DFT results

When a substrate-free Hf0.5Zr0.5O2 film with a thickness of 8 cation layers, cut parallel to the (001) plane of the polar Pca21 crystal (polar axis c, Hf and Zr in alternate planes, bare, faces named by its polarization as cut) is calculated with LDA on r²SCAN+rVV10 geometries (remark: not checked against measurements; the film left that phase as it relaxed, and what it became depends on the search), the surface excess energy per unit area relative to the parent crystal, averaged over both sides is 1.721 J m⁻², the energy difference E − Em (m: bulk monoclinic P21/c phase) is 398.9 meV per cation and the vacuum level of the positively polarized surface relative to the negatively polarized surface is 0.00 eV.
When a freestanding (001)-oriented film of SnO2 in the α-PbO2 structure (Pbcn, 2 cation layers thick) (indexed on a 4.7 × 5.7 × 5.2 Å cell, bare) is calculated with r²SCAN+rVV10 (remark: not checked against measurements; the film left that phase as it relaxed, and what it became depends on the search), the surface excess energy per unit area relative to the parent crystal, averaged over both sides is 1.757 J m⁻², the total energy referenced to the bulk rutile structure (space group P42/mnm) is 1525.3 meV per cation and the magnitude of the vacuum-level offset between the two faces is 0.00 eV.